DFT results

- CsMgBiBr6 in P312: r2SCAN0 computed min. direct gap 5.459 eV
- potassium indium oxide KInO₂ in R-3m, with the lattice vectors of KLuO₂: HSE computed min. direct gap 3.506 eV